DFT results

1. TiGeSi (Fdd2, No. 43): GAM volume 13.7 Å³/atom
2. AlMnSi (I4/mmm, No. 139): HSE06 volume 13.2 Å³/atom
3. Bi2Cl2I3Br (P1, No. 1): HSE06+D3(BJ) volume 36.7 Å³/atom
4. In3Nb2HfTi6 (Cmmm, No. 65): HSE06 volume 18.7 Å³/atom
5. MgCdHg2Se4 (P3m1): r2SCAN+SOC volume 28.4 Å³/atom
6. AlZr2Sc (I4/mmm, No. 139): optB88-vdW volume 21.2 Å³/atom
7. Au4Ca4AsP3 (Fmm2, No. 42): r2SCAN+SOC volume 21.3 Å³/atom
8. Sn2InCu6Rh3 (C2/m, No. 12): HISS volume 14.3 Å³/atom